Relaxed structures from a DFT study of these cases:
- an O vacancy with added NH near the interface of amorphous HfO2 on amorphous Al2O3
- an O vacancy near the interface of amorphous HfO2 on amorphous Al2O3

They can include metastable forms and reference structures, such as a clean host or a free molecule. Learned potentials proposed many of the starting structures, and made any amorphous part.

A periodic cell (Al52HHf40NO157, charge +4), relaxed in HSE06:
251
Lattice="11 0 0 0 11 0 0 0 23.3476" pbc="T T T"
Al 3.334 7.149 0.019
O 0.772 4.483 0.142
Hf 0.088 6.517 0.234
Hf 1.217 9.448 0.318
Hf 4.703 2.257 0.425
O 9.689 3.076 0.515
O 3.791 5.44 0.537
O 2.453 0.118 0.587
O 7.141 7.232 0.645
Hf 8.185 1.837 0.794
Hf 4.527 9.99 1.008
Hf 8.108 8.912 1.059
O 1.817 7.583 1.179
O 10.109 8.208 1.15
O 4.429 7.817 1.35
O 7.514 4.956 1.55
O 8.6 10.973 1.472
O 0.966 1.869 1.668
Hf 5.425 5.781 1.767
O 6.348 9.789 1.764
O 5.097 3.724 1.932
O 4.439 1.104 2.017
O 10.234 5.623 2.021
Hf 0.07 3.7 2.09
O 0.97 9.782 2.369
Hf 2.324 0.643 2.737
O 7.107 1.772 2.659
O 1.737 4.334 2.846
O 3.534 9.888 2.816
Hf 2.957 7.955 3.038
Hf 10.742 8.241 3.127
O 8.472 9.011 3.139
Hf 8.485 5.261 3.264
Hf 7.416 10.868 3.281
O 4.019 6.288 3.372
O 9.566 3.48 3.529
O 6.657 6.456 3.46
Hf 5.246 2.572 3.619
O 1.284 7.077 3.605
O 3.417 1.79 4.089
O 9.446 6.949 4.175
O 7.117 4.026 4.34
O 1.195 0.797 4.41
Hf 2.559 5.085 4.394
O 8.915 0.533 4.493
O 4.484 4.184 4.516
Hf 7.469 7.972 4.684
O 6.333 9.776 4.669
O 10.801 9.085 4.949
Hf 8.387 2.505 5.005
O 6.406 1.64 5.201
O 3.132 8.248 5.248
Hf 10.707 0.048 5.445
Hf 5.766 5.574 5.358
O 1.788 3.516 5.463
O 5.72 7.59 5.75
O 7.785 6.14 5.752
O 1.277 6.058 5.857
Hf 2.52 1.618 5.994
Hf 4.697 9.342 5.979
O 4.092 0.257 6.103
O 10.239 2.009 6.13
Hf 10.309 7.233 6.135
O 8.561 8.693 6.189
O 10.05 5.176 6.3
O 3.868 5.669 6.476
O 4.172 2.76 6.744
O 1.343 0.02 6.829
O 8.178 3.195 6.898
Hf 0.743 4.25 6.988
Hf 2.569 7.208 6.996
Hf 5.601 1.331 7.112
O 6.228 5.015 7.292
O 0.777 8.188 7.32
O 9.849 10.654 7.434
Hf 8.303 5.13 7.476
O 7.65 0.85 7.617
Hf 7.892 9.864 7.629
O 5.845 10.121 7.605
O 1.658 2.504 7.819
O 3.666 8.732 7.847
O 9.346 7.02 7.933
Hf 9.417 1.789 8.02
Hf 4.513 4.304 8.015
O 1.859 5.451 8.281
O 10.251 3.756 8.375
Hf 0.595 9.959 8.364
O 5.862 2.797 8.66
O 3.997 0.954 8.769
O 10.983 0.858 9.399
Hf 4.268 10.022 9.41
O 4.294 5.865 9.516
O 8.376 9.34 9.451
O 8.382 5.353 9.594
Hf 2.03 1.704 9.661
O 3.476 3.441 9.679
O 2.093 10.432 9.665
Hf 9.405 7.395 9.906
O 0.036 8.64 9.938
O 8.914 2.246 9.968
O 5.747 8.573 10.053
Hf 2.396 5.253 10.197
Hf 5.077 2.05 10.324
Hf 9.796 4.08 10.266
O 5.837 0.133 10.4
O 1.042 3.72 10.488
O 2.317 7.232 10.518
Hf 4.457 7.32 10.921
O 10.512 5.999 10.954
Hf 7.188 9.736 11.106
O 3.43 1.355 11.218
O 3.611 9.189 11.222
Hf 10.107 0.98 11.34
Hf 1.497 9.001 11.418
O 8.3 7.859 11.503
O 1.093 1.504 11.738
O 8.213 0.351 11.876
N 6.413 2.939 11.864
O 5.219 3.637 11.905
H 7.183 3.599 11.928
O 10.102 3.038 12.042
O 10.904 10.177 12.088
Al 0.885 3.281 12.245
O 3.467 5.745 12.24
O 5.949 6.56 12.17
Al 10.687 6.208 12.703
Al 2.638 1.207 12.793
O 6.5 2.082 12.928
Al 5.128 5.198 12.922
Al 7.406 7.288 12.943
O 0.952 7.5 12.88
O 6.816 9.098 12.995
O 0.837 4.913 13.07
O 2.072 10.396 13.237
O 8.966 5.988 13.335
O 2.238 2.936 13.387
Al 8.13 1.272 13.478
Al 2.422 6.622 13.544
O 9.883 0.87 13.642
O 4.168 0.649 13.673
O 6.592 4.546 13.941
O 3.489 8.059 13.938
Al 0.298 10.684 13.869
Al 5.527 1.466 14.341
O 8.642 2.831 14.308
Al 8.322 4.552 14.259
Al 3.55 9.961 14.268
O 6.961 0.425 14.574
O 4.568 5.665 14.564
Al 1.597 4.087 14.728
O 6.798 7.301 14.743
Al 6.799 9.632 14.681
O 0.897 1.188 14.907
Al 10.276 2.154 14.95
Al 4.854 7.472 15.014
O 2.07 5.818 15.103
O 5.119 9.397 15.219
O 10.762 9.661 15.205
O 10.852 3.871 15.297
Al 5.549 4.47 15.398
O 5.264 2.703 15.58
O 8.186 9.19 15.683
O 3.103 10.778 15.802
O 8.422 5.213 15.907
O 2.413 3.158 16.024
Al 8.19 7.359 15.986
Al 2.21 1.311 16.079
O 9.983 7.083 16.134
O 9.64 1.224 16.311
Al 9.314 10.413 16.406
Al 10.288 5.215 16.476
Al 0.071 8.462 16.488
O 4.285 7.226 16.668
Al 2.362 6.263 16.848
O 5.926 4.881 17.051
O 1.639 7.922 17.145
Al 4.299 10.274 17.082
Al 5.575 2.293 17.354
O 0.77 5.517 17.361
O 5.395 0.605 17.492
O 7.293 2.845 17.466
Al 7.705 4.683 17.491
O 7.359 7.116 17.536
Al 8.58 1.663 17.627
O 10.372 9.678 17.636
O 8.056 10.994 17.659
O 2.574 1.512 17.77
Al 2.584 3.348 17.817
Al 5.596 7.54 17.829
O 3.231 5.119 17.929
O 9.613 4.402 17.969
O 5.508 9.253 17.961
O 2.937 10.049 18.239
O 4.444 3.114 18.497
Al 4.914 4.932 18.565
Al 6.79 10.293 18.649
Al 2.101 8.63 18.715
O 1.187 3.506 18.935
Al 0.222 5.022 19.042
O 9.204 2.063 19.19
O 7.679 5.139 19.205
O 5.32 6.555 19.223
Al 10.701 10.36 19.247
Al 2.685 0.487 19.298
Al 8.014 7.007 19.34
O 0.858 0.627 19.535
O 9.728 6.943 19.538
O 7.581 8.881 19.486
Al 8.87 3.839 19.668
O 0.69 8.988 19.705
O 1.139 6.259 19.967
O 3.077 7.906 19.957
O 6.711 0.436 20.107
Al 0.987 2.288 20.205
O 2.74 1.975 20.325
O 5.369 4.42 20.327
O 9.462 10.763 20.401
Al 8.287 1.259 20.549
Al 3.971 3.183 20.451
Al 0.024 7.556 20.479
O 3.799 10.636 20.548
O 10.34 4.229 20.563
Al 2.709 6.304 20.799
O 7.874 3.028 20.909
Al 5.747 6.098 21.023
O 2.993 4.525 21.139
O 7.275 7.018 21.061
Al 7.254 8.768 21.203
Al 3.996 8.884 21.153
Al 5.301 0.29 21.274
O 5.079 2.232 21.464
O 5.669 9.386 21.566
Al 6.405 3.485 21.663
O 4.336 6.966 21.74
O 0.482 2.381 21.92
Al 9.585 10.625 22.14
O 0.13 8.08 22.193
O 8.516 1 22.326
Al 10.415 3.848 22.35
O 6.407 5.098 22.443
O 1.96 6.326 22.448
O 8.425 9.305 22.432
O 9.486 5.536 22.718
O 3.137 8.962 22.792
Al 2.53 4.544 22.915
O 0.128 10.938 22.892
O 5.177 0.371 23.054
O 2.832 2.773 23.243
Al 1.358 1.51 23.278
O 6.635 2.709 23.313
Al 7.818 5.741 23.293

A periodic cell (Al52HHf40NO157, charge +3, net moment 1 μB), relaxed in HSE06:
251
Lattice="11 0 0 0 11 0 0 0 23.3476" pbc="T T T"
Al 3.319 7.144 0.023
O 0.756 4.481 0.14
Hf 0.072 6.515 0.227
Hf 1.198 9.446 0.332
Hf 4.697 2.259 0.434
O 9.675 3.065 0.504
O 3.78 5.434 0.538
O 2.438 0.116 0.592
O 7.122 7.221 0.638
Hf 8.178 1.821 0.792
Hf 8.09 8.899 1.044
Hf 4.508 9.986 1.008
O 10.095 8.212 1.139
O 1.791 7.576 1.182
O 4.407 7.819 1.357
O 8.584 10.953 1.463
O 7.493 4.957 1.574
O 0.957 1.875 1.67
Hf 5.401 5.78 1.796
O 6.331 9.778 1.765
O 5.09 3.719 1.945
O 4.441 1.1 2.021
O 10.212 5.63 2.028
Hf 0.048 3.707 2.09
O 0.954 9.774 2.378
Hf 2.337 0.666 2.744
O 7.123 1.756 2.679
O 3.52 9.897 2.818
O 1.698 4.333 2.88
Hf 2.939 7.966 3.071
Hf 10.719 8.225 3.122
O 8.454 8.981 3.132
Hf 8.459 5.248 3.303
Hf 7.399 10.836 3.285
O 3.987 6.286 3.364
O 9.534 3.461 3.508
O 6.628 6.455 3.479
O 1.266 7.076 3.619
Hf 5.269 2.587 3.653
O 3.425 1.823 4.093
O 9.447 6.946 4.193
O 7.07 3.976 4.32
O 1.223 0.813 4.411
Hf 2.542 5.097 4.415
O 8.925 0.476 4.476
O 4.466 4.201 4.53
Hf 7.481 7.941 4.703
O 6.373 9.739 4.703
Hf 8.36 2.443 4.97
O 10.791 9.072 4.952
O 6.41 1.6 5.223
O 3.157 8.225 5.257
Hf 10.736 0.047 5.431
Hf 5.733 5.556 5.42
O 1.811 3.539 5.501
O 7.792 6.03 5.676
O 5.755 7.571 5.809
O 1.308 6.086 5.887
Hf 2.572 1.64 6.015
Hf 4.687 9.338 6.006
O 4.139 0.264 6.064
O 10.229 1.986 6.095
O 10.083 5.156 6.194
Hf 10.374 7.23 6.151
O 8.58 8.57 6.265
O 3.883 5.646 6.564
O 1.395 0.034 6.801
O 4.238 2.781 6.797
O 8.171 3.149 6.851
Hf 0.747 4.274 7.026
Hf 2.602 7.17 7.108
Hf 5.603 1.317 7.235
O 6.286 4.979 7.321
O 0.79 8.207 7.34
Hf 8.355 5.064 7.361
O 9.886 10.633 7.4
O 7.686 0.856 7.642
Hf 7.907 9.873 7.599
O 5.867 10.134 7.616
O 1.607 2.517 7.806
O 3.672 8.77 7.844
Hf 9.463 1.775 8.003
O 9.42 6.84 8.014
Hf 4.606 4.247 8.156
O 1.718 5.553 8.322
O 10.141 3.844 8.362
Hf 0.687 10.013 8.355
O 3.902 0.897 8.633
O 5.864 2.729 8.872
O 0.042 0.839 9.348
O 4.251 5.933 9.435
O 8.404 9.33 9.398
Hf 4.315 10.078 9.436
Hf 2.213 1.737 9.611
O 3.328 3.525 9.608
O 8.106 5.342 9.607
O 2.151 10.42 9.73
O 8.983 2.202 9.945
Hf 9.52 7.545 9.897
O 0.078 8.735 9.948
O 5.775 8.56 9.996
Hf 2.388 5.303 10.211
O 5.897 0.11 10.362
Hf 9.831 4.017 10.354
O 2.336 7.342 10.419
O 0.982 3.819 10.502
N 7.786 4.702 10.728
Hf 5.449 2.175 10.832
H 6.761 4.67 10.92
O 10.397 6.01 10.944
Hf 4.47 7.356 10.888
Hf 7.207 9.718 11.078
O 3.644 1.471 11.226
Hf 10.203 0.924 11.304
O 3.699 9.225 11.284
Hf 1.592 9.041 11.436
O 5.278 4.015 11.511
O 8.315 7.843 11.458
O 1.25 1.505 11.626
O 8.312 0.284 11.756
O 10.192 2.915 12.032
O 10.969 10.174 12.099
Al 0.95 3.256 12.219
O 3.396 5.839 12.184
O 5.919 6.655 12.184
O 6.463 1.93 12.642
Al 2.732 1.218 12.748
Al 10.673 6.205 12.7
Al 5.135 5.173 12.796
O 0.965 7.475 12.841
Al 7.421 7.303 12.934
O 6.882 9.115 12.989
O 0.779 4.869 13.062
O 2.109 10.424 13.224
Al 8.079 1.311 13.304
O 8.952 6.027 13.349
O 2.271 2.93 13.38
O 9.865 0.853 13.597
Al 2.449 6.648 13.551
O 4.206 0.644 13.672
O 6.543 4.521 13.893
Al 0.307 10.701 13.874
O 3.474 8.092 13.955
Al 5.632 1.506 14.159
O 8.624 2.838 14.21
Al 8.259 4.546 14.191
Al 3.584 9.982 14.263
O 4.524 5.664 14.465
O 7.031 0.447 14.553
Al 1.57 4.082 14.709
O 6.789 7.273 14.725
Al 6.822 9.683 14.663
O 0.875 1.195 14.892
Al 10.223 2.146 14.892
Al 4.87 7.462 14.966
O 2.036 5.818 15.084
O 5.146 9.406 15.199
O 10.766 9.653 15.188
O 10.837 3.843 15.294
Al 5.491 4.458 15.321
O 5.28 2.672 15.497
O 8.183 9.175 15.672
O 3.098 10.781 15.793
O 8.408 5.183 15.867
Al 2.203 1.318 16.048
O 2.412 3.165 16.006
Al 8.175 7.345 15.954
O 9.966 7.072 16.125
O 9.618 1.226 16.28
Al 10.263 5.191 16.447
Al 9.297 10.418 16.376
Al 0.051 8.455 16.474
O 4.282 7.205 16.62
Al 2.337 6.254 16.826
O 5.886 4.864 16.988
O 1.621 7.913 17.138
Al 4.291 10.278 17.066
Al 5.558 2.283 17.278
O 0.747 5.506 17.342
O 7.273 2.84 17.433
Al 7.667 4.675 17.442
O 5.386 0.598 17.531
O 7.342 7.099 17.508
Al 8.56 1.66 17.595
O 10.358 9.685 17.615
O 8.038 10.991 17.639
O 2.548 1.508 17.748
Al 2.569 3.344 17.799
Al 5.578 7.527 17.789
O 3.206 5.121 17.92
O 5.484 9.239 17.939
O 9.597 4.397 17.956
O 2.926 10.043 18.228
O 4.433 3.109 18.452
Al 4.899 4.922 18.522
Al 6.752 10.308 18.618
Al 2.085 8.627 18.703
O 1.175 3.501 18.927
Al 0.199 5.011 19.019
O 9.178 2.053 19.166
O 7.646 5.127 19.165
O 5.297 6.545 19.189
Al 10.684 10.359 19.227
Al 2.674 0.484 19.276
Al 7.987 7.004 19.307
O 0.848 0.621 19.532
O 9.699 6.941 19.529
O 7.555 8.887 19.456
Al 8.844 3.832 19.637
O 0.667 8.98 19.688
O 1.112 6.245 19.963
O 3.05 7.902 19.956
O 6.695 0.423 20.109
Al 0.982 2.284 20.196
O 2.736 1.973 20.303
O 5.35 4.413 20.304
Al 3.964 3.183 20.432
O 9.451 10.759 20.391
Al 8.271 1.251 20.532
Al 0 7.549 20.464
O 3.779 10.631 20.545
O 10.312 4.216 20.55
Al 2.688 6.295 20.791
O 7.856 3.019 20.89
Al 5.729 6.091 20.997
O 7.246 7.02 21.024
O 2.978 4.516 21.137
Al 3.976 8.878 21.15
Al 7.233 8.77 21.172
Al 5.283 0.284 21.271
O 5.062 2.233 21.463
O 5.649 9.379 21.563
Al 6.393 3.476 21.652
O 4.32 6.957 21.73
O 0.48 2.379 21.914
Al 9.57 10.616 22.13
O 0.109 8.069 22.181
O 8.506 0.996 22.316
Al 10.398 3.842 22.338
O 6.406 5.09 22.42
O 1.947 6.32 22.446
O 8.403 9.298 22.416
O 9.465 5.525 22.722
O 3.119 8.956 22.794
Al 2.518 4.539 22.912
O 0.11 10.93 22.892
O 5.16 0.369 23.053
Al 1.347 1.509 23.282
O 6.63 2.704 23.313
O 2.823 2.77 23.251
Al 7.799 5.719 23.311

A periodic cell (Al52HHf40NO157, charge +3, net moment 1 μB), relaxed in HSE06:
251
Lattice="11 0 0 0 11 0 0 0 23.3476" pbc="T T T"
Al 3.302 7.156 0.054
O 0.75 4.496 0.162
Hf 0.048 6.53 0.273
Hf 1.191 9.481 0.305
Hf 4.692 2.252 0.43
O 9.665 3.073 0.52
O 2.433 0.143 0.556
O 3.762 5.448 0.55
O 7.083 7.223 0.631
Hf 8.164 1.828 0.767
Hf 8.033 8.917 1.026
Hf 4.488 9.987 1.035
O 10.013 8.197 1.14
O 1.742 7.614 1.237
O 4.39 7.82 1.385
O 8.576 10.965 1.444
O 7.476 4.969 1.582
O 0.973 1.907 1.668
Hf 5.393 5.791 1.804
O 6.311 9.799 1.788
O 5.069 3.714 1.94
O 4.407 1.084 2.016
O 10.185 5.594 2.012
Hf 0.046 3.719 2.12
O 0.847 9.936 2.299
O 7.071 1.75 2.601
Hf 2.326 0.69 2.737
O 3.428 9.877 2.807
O 1.677 4.375 2.946
Hf 2.894 7.944 3.139
Hf 10.634 8.465 3.096
O 8.458 9.05 3.125
Hf 8.477 5.28 3.309
Hf 7.42 10.885 3.305
O 3.937 6.255 3.372
O 9.55 3.485 3.542
O 6.602 6.466 3.465
Hf 5.308 2.561 3.627
O 1.123 7.316 3.742
O 3.472 1.804 4.12
O 9.466 7.014 4.128
O 7.095 3.969 4.311
O 1.26 0.839 4.427
O 8.966 0.564 4.468
O 4.547 4.165 4.545
Hf 2.656 4.963 4.484
O 6.33 9.75 4.642
Hf 7.517 7.963 4.689
Hf 8.401 2.506 5.033
O 10.745 9.194 4.977
O 6.463 1.587 5.188
O 3.245 8.216 5.274
Hf 5.82 5.553 5.405
Hf 10.764 0.13 5.472
O 1.837 3.475 5.564
O 7.864 6.031 5.573
O 5.823 7.566 5.843
O 1.461 6.037 5.892
Hf 10.66 7.213 5.968
Hf 4.771 9.329 6.007
Hf 2.628 1.613 6.05
O 10.216 5.125 6.149
O 4.177 0.253 6.167
O 10.313 2.053 6.164
O 8.535 8.677 6.2
O 3.986 5.6 6.549
O 1.427 0.064 6.824
O 4.312 2.775 6.828
O 8.249 3.226 6.888
Hf 0.796 4.23 7.098
Hf 2.741 7.134 7.139
Hf 5.692 1.317 7.221
O 1 8.242 7.242
O 6.398 5.026 7.301
Hf 8.495 5.188 7.334
O 9.942 10.655 7.437
O 7.76 0.87 7.536
Hf 7.981 9.877 7.6
O 5.936 10.135 7.636
O 9.688 7.003 7.763
O 1.764 2.521 7.891
O 3.772 8.735 7.882
Hf 9.501 1.8 8.039
Hf 4.764 4.256 8.141
O 1.852 5.505 8.336
Hf 0.713 9.978 8.358
O 10.199 3.833 8.479
O 6.044 2.723 8.799
O 4.118 0.982 8.853
O 0.042 0.881 9.383
O 8.359 5.602 9.357
O 4.327 5.984 9.421
O 8.468 9.239 9.383
Hf 4.357 10.045 9.42
Hf 2.224 1.764 9.727
O 2.181 10.475 9.677
O 3.722 3.493 9.775
Hf 9.514 7.364 9.774
O 8.842 2.159 9.943
O 0.16 8.616 9.886
O 5.803 8.557 10.066
Hf 2.523 5.204 10.215
Hf 9.345 4.069 10.323
O 5.965 0.075 10.383
O 1.334 3.617 10.487
Hf 5.391 2.01 10.632
O 2.366 7.201 10.641
O 10.425 5.864 10.898
Hf 4.48 7.357 10.944
Hf 7.316 9.648 11.057
N 7.217 4.452 11.21
O 3.664 9.222 11.218
Hf 10.183 0.972 11.297
O 3.608 1.491 11.345
O 5.941 4.132 11.336
H 7.245 5.47 11.297
O 8.388 7.764 11.433
Hf 1.541 8.986 11.44
O 8.288 0.299 11.746
O 1.181 1.454 11.736
O 10.19 3.054 11.923
O 10.917 10.153 12.046
Al 0.952 3.286 12.177
O 3.562 5.616 12.171
O 5.97 6.681 12.229
O 6.316 1.918 12.589
Al 10.667 6.165 12.621
Al 2.654 1.196 12.83
O 0.891 7.475 12.845
Al 5.228 5.21 12.856
O 0.915 4.945 12.993
Al 7.51 7.313 12.951
O 7.033 9.098 12.981
O 2.06 10.345 13.237
Al 7.999 1.31 13.257
O 8.961 5.951 13.305
O 2.227 2.923 13.409
O 9.853 0.874 13.549
Al 2.364 6.508 13.462
O 4.104 0.62 13.761
O 3.431 7.968 13.838
Al 0.26 10.666 13.829
O 6.524 4.45 13.902
Al 5.555 1.483 14.136
O 8.593 2.809 14.158
Al 8.255 4.514 14.186
Al 3.537 9.907 14.264
O 6.974 0.444 14.511
O 4.559 5.635 14.492
Al 6.81 9.675 14.625
Al 1.58 4.038 14.728
O 6.834 7.225 14.707
O 0.867 1.142 14.879
Al 10.207 2.125 14.852
Al 4.833 7.432 14.915
O 5.131 9.303 15.014
O 2.056 5.766 15.075
O 10.818 3.841 15.226
O 10.702 9.646 15.168
Al 5.481 4.417 15.352
O 5.254 2.641 15.511
O 8.132 9.191 15.695
O 3.063 10.676 15.835
O 8.4 5.127 15.861
O 2.381 3.102 16.025
Al 8.146 7.372 15.966
Al 2.176 1.252 16.061
O 9.927 7.069 16.122
O 9.597 1.233 16.256
Al 10.241 5.181 16.428
Al 9.271 10.423 16.369
Al 0.022 8.454 16.459
O 4.241 7.198 16.584
Al 2.336 6.25 16.803
O 5.868 4.844 17.005
O 1.588 7.905 17.137
Al 4.179 10.32 17.192
Al 5.541 2.275 17.298
O 0.729 5.503 17.314
O 7.256 2.831 17.437
Al 7.651 4.668 17.444
O 7.3 7.085 17.497
O 8.013 0.006 17.63
O 5.354 0.592 17.578
Al 8.555 1.667 17.588
O 10.344 9.696 17.603
O 2.549 1.457 17.763
Al 2.562 3.309 17.804
Al 5.531 7.521 17.762
O 3.183 5.101 17.899
O 5.429 9.239 17.889
O 9.588 4.396 17.954
O 2.836 10.032 18.311
O 4.406 3.097 18.462
Al 4.867 4.916 18.53
Al 6.705 10.322 18.587
Al 2.011 8.591 18.729
O 1.154 3.495 18.904
Al 0.19 5.01 18.998
O 9.174 2.05 19.16
O 7.629 5.125 19.163
O 5.258 6.549 19.174
Al 10.644 10.36 19.227
Al 2.604 0.486 19.342
Al 7.945 7.004 19.296
O 7.502 8.893 19.415
O 9.655 6.947 19.535
O 0.787 0.64 19.556
Al 8.831 3.831 19.638
O 0.604 8.974 19.706
O 1.077 6.252 19.965
O 3.007 7.904 19.978
O 6.661 0.421 20.099
Al 0.916 2.317 20.207
O 2.677 1.995 20.321
O 5.306 4.422 20.308
O 9.398 10.742 20.377
Al 8.238 1.247 20.514
Al 3.919 3.191 20.457
O 10.31 4.191 20.549
Al 10.946 7.541 20.491
O 3.734 10.645 20.579
Al 2.649 6.308 20.818
O 7.812 3.013 20.855
Al 5.7 6.103 20.998
O 7.209 7.04 21.001
Al 7.204 8.79 21.139
O 2.937 4.533 21.151
Al 3.946 8.878 21.163
Al 5.259 0.284 21.277
O 5.03 2.233 21.463
O 5.62 9.385 21.538
Al 6.367 3.484 21.639
O 4.296 6.964 21.739
O 0.463 2.401 21.936
Al 9.542 10.618 22.118
O 0.081 8.076 22.201
O 8.491 1.01 22.293
Al 10.39 3.861 22.363
O 6.404 5.099 22.401
O 8.358 9.311 22.402
O 1.925 6.348 22.476
O 9.454 5.534 22.719
O 3.109 8.957 22.814
Al 2.503 4.557 22.933
O 0.093 10.937 22.854
O 5.163 0.359 23.061
O 2.826 2.791 23.25
Al 1.352 1.538 23.278
O 6.613 2.718 23.292
Al 7.785 5.719 23.32
